DFT results

formula  space group  method  result
La2Al4O9  Pbam  r²SCAN  elastic constant C44 58.1 GPa; elastic constant C55 64.3 GPa; elastic constant C66 108 GPa
Ba3AcIr2O9  P6_3/mmc  r²SCAN  N(EF) 0.34 per eV per atom
YMg9Ag3  C2/m  r²SCAN  real permittivity ε′ at 633 nm -10; imaginary part of the dielectric constant at a wavelength of 633 nm 17
α-Ca3Al2N4  -  r2SCAN+SOC  SOC-induced valence-band spin splitting 0.00 meV; valence-band spin-splitting constant 0.00 eV Å; spin-splitting energy ΔE (CB) 0.00 meV; conduction-band spin-splitting coefficient α 0.00 eV Å